Simulation summary

When a regular Sn-Al bond near the interface of amorphous Al2O3 on SnO(001) (0.7 Å into the SnO from interface 1, at a site bonded to 1 Al + 4 O) is calculated with TASK (remark: one site in one model; shallow levels aren't counted), the stable charge state across the SnO band gap is 0.00 e.

We ran HSE06 on the (Y(La) + Hf(La)) complex in hexagonal lanthanum sesquioxide (charge 0, spin 1/2, about C1 symmetry, nucleus: O with 1 Y at 2.22 Å and 3 La at 2.34 to 2.38 Å, 4.45 Å from the atom with the most spin, mean of 2 alike) and found that its principal component of A(¹⁷O) with the smallest absolute value is 0.55 MHz, its ¹⁷O A-tensor eigenvalue of intermediate magnitude is 0.65 MHz, its largest-magnitude principal value of the ¹⁷O hyperfine tensor is -10.8 MHz and its core-polarization contribution to the ¹⁷O isotropic hyperfine coupling constant is 2.73 MHz.

We ran RPBE on vacant O site near the junction of HfSiO4 with the (001) surface of Si (0.4 Å into the amorphous HfSiO4 from interface 1, the upper (001) face of Si against HfSiO4, total charge 0, reaction: the O vacancy + H2 → 2 H on its cations) (remark: one path at one site in one model; not checked against measurements) and found that its forward barrier height is 0.87 eV, its energy of the transition state relative to the final state is 0.90 eV and its reaction energy (negative = exothermic) is -0.03 eV.

We ran r2SCAN ΔSCF on r2SCAN+rVV10 geometries on a surface O atom (bonded to H and Si, and to Ta of the adsorbate; donating an H bond to O; 0.1 Å below the adsorbate-free surface's top heavy atom) beside intact adsorbed TaF5 on Si(100)-(2×1) slab with one OH at the same end of every dimer in a row and one H at the opposite end (coverage 0.85 per nm²) (remark: its lab check passed, but had no case like this; the surface is metastable, as it has a lower form) and found that its EB(O 1s) (adsorbate-free surface E_vac = 0, calibrated to one experimental line) is 537.57 eV.

When an O atom (bonded to 1 In and 2 Ga at 1.83 to 2.07 Å) in amorphous In-Ga oxide (In:Ga = 1:5) (defect-free, quenched sample 3) is calculated with r2SCAN (remark: such values missed their lab check; a learned potential made the glass), the ¹⁷O C_Q is 5.99 MHz and the EFG asymmetry parameter η is 0.34.

We ran r2SCAN+rVV10//rev-vdW-DF2 on MoO2I2* + Si* → MoO2I* + SiI* on Mo(110) predosed to 10.7 Si per nm² (1.12 nm² cell) (remark: the same calculation in rev-vdW-DF2 missed its lab check on clean surfaces' barriers; a lower path, on which other bonds change too, may exist; only an estimate, as no saddle converged; a reactant or product has no intact minimum; further bonds break past the saddle) and found that its transition-state destabilization relative to the clean surface, both energies referenced to the gas (positive = less stable) is 2.82 eV.

When thermal ALD of TiSi2 on Si/Ti-terminated C54-TiSi2(131) (axes a < b < c) from TiI4, then SiHCl3, then H2 (doses: 10 Pa for 2 s then 100 Pa for 10 s then 100 Pa for 10 s, with 5 s purges) is calculated with a mean-field microkinetic model on rev-vdW-DF2 (worse than guessing on published processes) (remark: this model missed its lab check; some by-products' volatility is assumed; no growth of TiSi2; that may be false, as this functional puts deposition too far uphill), the net growth per cycle of silicon at a deposition temperature of 200 °C is 0.0068 atoms/nm² and the net growth per cycle of titanium at a deposition temperature of 200 °C is 0.00 atoms/nm².

When the (S(P) + O(P)) complex in 3C-gallium monophosphide (charge +1, spin 1/2, about Cs symmetry, nucleus: S with 4 Ga at 2.42 to 2.46 Å, part of the defect, 2.46 Å from the atom with the most spin) is calculated with DD-PBE0 on HSE06 geometries (remark: this charge is never the stable one), the e²Qq/h of ³³S is 2.02 MHz and the atomic spin population (Voronoi partitioning) is 0.057 electrons.

When heavily doped AlSb (F-43m) with 1.56% substitution of Sb by Si ([Si] = 2.7×10²⁰ cm⁻³) (periodic array of neutral dopants, at the undoped r2SCAN+rVV10 lattice) is calculated with r2SCAN (remark: not checked against measurements), the mean lattice strain Δa/a on cell relaxation is -0.126 %, the relative change in lattice parameter per unit dopant concentration is -4.69 Å³ and the calculated shift in band-gap energy when only the dopants' lattice strain is included is -0.005 eV.

When the exchange reaction SiH(CH3)2(N(CH3)2) (g) + Al(CH3)3 (g) → Si(CH3)3(N(CH3)2) (g) + AlH(CH3)2 (g) is calculated with CCSD(T)//ωB97X-D3(BJ) (remark: not checked against measurements), the 298 K reaction enthalpy is -3.3 kJ mol⁻¹.

We ran HSE06 on the (Zr(Al) + Ca(Al)) complex in corundum (aluminum(III) oxide) (charge +1, spin 1/2, about C1 symmetry, nucleus: Zr with 6 O at 2.01 to 2.09 Å, part of the defect, 5.37 Å from the atom with the most spin) and found that its quadrupolar coupling constant of ⁹¹Zr is -27.5 MHz, its EFG asymmetry parameter η is 0.06 and its atomic spin population (Voronoi partitioning) is 0.000 electrons.

When an O vacancy in amorphous In-Ga oxide (In:Ga = 1:2) (180-atom sample no. 4) is calculated with DD-PBE0 (remark: a learned potential made the glass; not checked against measurements), the defect level +2/0 below EC (positive = below the CBM), with each charge state at its minimum-energy site is 0.16 eV.

We ran optB88-vdW//rev-vdW-DF2 on splitting of chemisorbed CH3CH2CH into adsorbed CH3CH2C and a hydrogen adatom on Si-terminated Mo5Si3(110) (remark: not checked against measurements) and found that its ΔE of reaction with adsorbates at infinite separation is -0.35 eV.

When an adsorbed Sb monomer on ML 1T-ZrS2 is calculated with r2SCAN+rVV10 (remark: may depend on the cell and k-mesh), the distance to the closest S atom at the transition state for the easiest surface hop is 2.42 Å, the adatom height at the transition state of the easiest hop, relative to the clean surface's outermost atom is 2.14 Å, the net atomic charge from Bader analysis at the saddle of the easiest hop is 0.54 e and the abs(ms) of the adatom from Hirshfeld partitioning, saddle point of the lowest-barrier hop is 1.48 μ_B.

We ran PBEsol on Y migration along the Σ5 (210)[001] symmetric tilt grain boundary in fcc Rh (remark: the same calculation in r2SCAN missed its lab check) and found that its activation energy Q for diffusion parallel to [001], incl. any defect formation is 2.91 eV.

When the reaction Ge2H6(g) → GeH3* + GeH3* (dissociative adsorption) at the two atoms of one dimer (bare Si and bare Si) on H-terminated Si0.75Ge0.25(001)-(2×1) apart from the reaction site (2.41 nm² cell) is calculated with rev-vdW-DF2//r2SCAN+rVV10 (remark: not checked against measurements; one random arrangement of the alloy; other bonds change too; the product isn't quite the equation's), the reaction energy relative to the separated reactants is -1.28 eV.

We ran r2SCAN on r2SCAN+rVV10 geometries on a surface O atom (bonded to 2 Hf, and to Al of the adsorbate; 1.4 Å below the adsorbate-free surface's top heavy atom) beside the adsorbed product of the step O-AlMe2* + H2O → O-AlMe(OH)* + CH4 (earlier: AlMe3 monomer binds at O-H and loses Me as CH4) on amorphous HfO2 with 6.7 OH per nm² (coverage 0.84 per nm²) (remark: one small patch, and a learned potential made the glass; the product may have lower forms) and found that its initial-state Bader charge of O (no core hole) is -1.45 e and its Q_Bader of O (final state, incl. core-hole charge) is -0.84 e.

When the decomposition of chemisorbed or physisorbed AlH(CH3)Cl to surface-bound AlH(CH3) and Cl on Al/Ru-terminated RuAl(110) is calculated with optB88-vdW//rev-vdW-DF2 (remark: this method puts whole depositions too far uphill), the ΔE of reaction with adsorbates at infinite separation is -0.10 eV.

We ran r2SCAN on r2SCAN+rVV10 geometries on the reaction Si-O + NH3 → Si-NH2 + H-O of one molecule with one Si-O bond in densified amorphous SiO2 network (mean over 3 typical bonds) (remark: barely checked against measurements; the glass is a bond-switching model; probably about 0.2 eV too low, to judge by coupled cluster on molecules; at some sites the attacked bond doesn't fully break; at some sites a higher saddle may lie on the way; at some sites it includes the molecule's move from another atom, where it may react more easily) and found that its Ea (from the molecule's lowest state next to the bond) is 2.15 eV.

When Be/Ge co-doped rocksalt AlN with 16.7% Be and 16.7% Ge on the cation sites (stress-free, one quasi-random Al32Be8Ge8N48 cell) is calculated with HSE06 on r2SCAN+rVV10 geometries (remark: this method missed its lab check), the calculated E_gap (counting any defect levels) is 3.96 eV.

We ran HISS on interstitial fluorine near the interface between amorphous Al2O3 and the underlying amorphous InGaZn4O7 (0.1 Å into the amorphous Al2O3 from interface 1, bonded to 1 Al + 1 Zn at charge +1, bonded to 2 Al at charge -1) (remark: one site in one model; a metastable level in HSE06; includes a wider rearrangement of the stack; the defect moves or rebonds away from this site; not converged with the cell's size; the same calculation in HSE06 missed its lab check) and found that its (0/-1) charge transition level above the VBM of amorphous InGaZn4O7 is 1.05 eV.

We ran HSE06 on r2SCAN geometries on a Zn atom (bonded to 4 O; 3.99 Å from the defect) at an O vacancy with one H 4.0 Å away (charge -1; as H on metal; the missing O was bonded to 1 Ga and 2 Zn; the metals nearest to the vacant site are Zn at 1.4 Å, Zn at 1.7 Å, Ga at 2.1 Å, Ga at 3.1 Å and Zn at 3.2 Å) in a-GaZnO (Ga:Zn = 1:2) (remark: such values missed their lab check; a learned potential made the glass; metals trap two of the electrons, and in HSE06 such forms are almost never as stable as charge +1) and found that its nuclear quadrupole coupling constant C_Q of ⁶⁷Zn is 22.6 MHz.

When the reaction C2H5* + H* → C2H6(g) (recombinative desorption) at two bonded surface atoms (In-C2H5 and Sb-H) on otherwise uncovered (110) surface of InSb (1.80 nm² cell) is calculated with r2SCAN+rVV10, the Bader partial charge of the reacting antimony atom at the transition state is -0.32 e, the Bader partial charge of the reacting indium atom at the transition state is 0.68 e, the Bader partial charge of the reacting hydrogen atom at the transition state is -0.10 e and the Bader partial charge of the reacting carbon atom at the transition state is -0.30 e.

We ran r2SCAN+rVV10 with PBEsol's Born charges and ε∞ on anatase TiO2 with 4 Zn for Ti and 8 Sb for Ti in 12 formula units (lowest arrangement found, stress-free, space group Cm, the ideal anatase cell's axes a ≤ b, single domain at 0 K and fixed strain) (remark: this method missed its lab check) and found that its dielectric constant along b between fields of ±1 MV/cm is 11.2, its change in polarization along b on applying 1 MV/cm is 0.90 μC/cm2 and its b-axis energy storage density (ESD) at 1 MV/cm is 0.45 J/cm³.

We ran r2SCAN-D4//ωB97X-D3(BJ) on the reactant complex of the gas-phase protolysis Cu(iPr-amd) + HN(CH3)2 → Cu(N(CH3)2) + HiPr-amd (singlet; HiPr-amd: N,N'-diisopropylacetamidine, iPr-amd: N,N'-diisopropylacetamidinate) (remark: not checked against measurements) and found that its enthalpy minus the summed enthalpies of the isolated reactants, all at 298 K is -149.3 kJ mol⁻¹.

When one nickel atom adsorbed on the bare (001) face of β-phase Mo2N is calculated with transition-state theory on r2SCAN+rVV10 with rev-vdW-DF2's prefactor (remark: this method missed its lab check on barriers; the slab's magnetism may be an artefact), the jump rate per path along the easiest diffusion direction at 25 °C is 1.5e-05 s⁻¹, the jump rate per path along the easiest diffusion direction at 100 °C is 0.040 s⁻¹, the jump rate per path along the easiest diffusion direction at 250 °C is 330 s⁻¹ and the jump rate per path along the easiest diffusion direction at 400 °C is 49000 s⁻¹.

We ran optB88-vdW//rev-vdW-DF2 on SiH2I2 adsorbed on the Si-terminated (111) face of NiSi2 after preadsorption of 1.7 PF3 species per nm² (1.15 nm² cell) (remark: the same calculation in rev-vdW-DF2 missed its lab check on clean surfaces; an adsorbed state may be short-lived) and found that its adsorption energy E_ads (negative = bound) is -0.75 eV and its E_ads − E_ads(clean surface), positive if weaker is -0.10 eV.

We ran r2SCAN on vacancy-mediated Li diffusion in molybdenum hemicarbide [Pbcn] (on Mo's site, paired with a vacancy of Mo, axes a < c < b) (remark: not checked against measurements) and found that its solute–vacancy binding enthalpy at 0 K (positive when the pair is bound) is 0.35 eV.

We ran HSE06 ΔSCF on r2SCAN geometries on an In atom (with a share of the trapped electrons; neighbours O at 2.09, 2.10, 2.12 and 2.22 Å; nearest metal In at 2.90 Å; 1.9 Å from the defect) at an O vacancy (charge 0; the missing O was bonded to 4 In; nearest metals In at 1.9 Å, In at 1.9 Å, In at 2.3 Å, In at 2.4 Å and In at 3.8 Å) in a-InZnO (In:Zn = 5:1) (remark: not checked against measurements; a learned potential made the glass; it may ionize in a larger cell) and found that its ΔBE(In 3d) relative to the In mean in the defect-free film is -0.43 eV.

We ran PBEsol on r2SCAN+rVV10 geometries on a freestanding ZrO2 membrane with (010) faces and 6 cation layers, derived from the polar oIII polymorph (Pca2_1) (polar axis c, 2×1 cell, bare, doped with 1 La for Zr and 1 interstitial H per 54 Å² cell, dopants in the second cation layer) (remark: the same calculation in r2SCAN+rVV10 missed its lab check; the doped film is only metastable with the dopants in the middle) and found that its segregation energy relative to the film center (negative if favorable) is -0.561 eV per La.

When an In atom (bonded to 4 O and 1 H; to 5 O without the defect; 1.90 Å from the defect) at an O vacancy holding one H (charge -1; as H on metal; the missing O was bonded to 2 In and 1 Ga; nearest metals Ga at 1.8 Å, In at 2.0 Å, In at 2.4 Å, In at 3.4 Å and In at 3.5 Å) in amorphous In-Ga oxide (In:Ga = 2:1) is calculated with r2SCAN (remark: not checked against measurements; a learned potential made the glass; it may ionize in a larger cell; metals trap two of the electrons, and in HSE06 such forms are almost never as stable as charge +1; includes a lasting rearrangement of the glass; without the cell's charged background, about 0.2 eV higher per unit of positive charge; with the core hole its sign may differ), the In 1s XPS binding energy shift (initial-state approximation) referenced to the mean of all In sites in the defect-free film is 0.59 eV and the In 1s binding energy shift without final-state effects, relative to the same atom in the absence of the defect is 0.47 eV.

We ran rev-vdW-DF2 on SiI3CH2CHCH2* dissociation into CH2CHCH2* and SiI3* on the Co/Si-terminated CoSi2(110) surface (remark: not checked against measurements) and found that its ΔE of reaction with adsorbates at infinite separation is -0.84 eV.